orthorhombic intermetallic Ta3Rh3Pd2 (space group Pmmm) by r2SCAN => mean interband ε2 from 800 to 2500 nm 44
tetragonal intermetallic NiIr4CuGa2 (space group P4/mmm) by r2SCAN => mean interband ε2 from 800 to 2500 nm 31
hexagonal intermetallic Nb2V3Pt (space group P63/mmc) by r2SCAN => mean interband ε2 from 800 to 2500 nm 53
rhombohedral CaAg3Te3 (calcium silver telluride) (space group R-3) by r²SCAN+rVV10 => mean interband ε2 from 800 to 2500 nm 7.9
Hf6WBi2 (space group P-62m) by r2SCAN => mean interband ε2 from 800 to 2500 nm 38
HfZrNiSi2 (space group C2/m) by r2SCAN => mean interband ε2 from 800 to 2500 nm 27
orthorhombic intermetallic GdMn12 (space group Imm2) by r2SCAN => mean interband ε2 from 800 to 2500 nm 34
hexagonal intermetallic ScNi2Ga3 (space group P6/mmm) by r2SCAN => mean interband ε2 from 800 to 2500 nm 26
orthorhombic intermetallic Ti2Rh5Al (space group Pbam) by r2SCAN => mean interband ε2 from 800 to 2500 nm 36
hexagonal Hf3PdAl3Si2 (hafnium palladium aluminum silicide) (space group P-62m) by r2SCAN => mean interband ε2 from 800 to 2500 nm 37
trigonal BaSrGa2Si2 (barium strontium gallium silicide) (space group P-3m1) by r2SCAN => mean interband ε2 from 800 to 2500 nm 8.3
hexagonal Hf3C2P (space group P63/mmc) by r2SCAN => mean interband ε2 from 800 to 2500 nm 8.1
tetragonal Ca2Cu4GeSb3 (space group P-4m2) by r2SCAN => mean interband ε2 from 800 to 2500 nm 26
tetragonal intermetallic Mn2TaGa (space group P4/mmm) by r2SCAN => mean interband ε2 from 800 to 2500 nm 25
T2-phase Ta5GeB2 by r2SCAN => mean interband ε2 from 800 to 2500 nm 31
TiNbPd4 (space group Pmmm) by r2SCAN => mean interband ε2 from 800 to 2500 nm 30
Mg3Au2Zn2P4 (space group P-3m1) by r2SCAN => mean interband ε2 from 800 to 2500 nm 9.7
trigonal LaMgZn2Si2 (lanthanum magnesium zinc silicide) (space group P-3m1) by r2SCAN => mean interband ε2 from 800 to 2500 nm 21
ScHf2Rh5 (space group Pbam) by r2SCAN => mean interband ε2 from 800 to 2500 nm 36
tetragonal intermetallic Co2TiIn (space group P4/mmm) by r2SCAN => mean interband ε2 from 800 to 2500 nm 13
La2PtCu3Ge4 (space group P-4m2) by r2SCAN => mean interband ε2 from 800 to 2500 nm 32
hexagonal intermetallic Zr2PdAl3 (space group P63/mmc) by r2SCAN => mean interband ε2 from 800 to 2500 nm 37
tetragonal TaSb2 (tantalum antimonide) (space group I4/mcm) by r2SCAN => mean interband ε2 from 800 to 2500 nm 26
monoclinic intermetallic Pd8CuZn2 (space group C2/m) by r2SCAN => mean interband ε2 from 800 to 2500 nm 52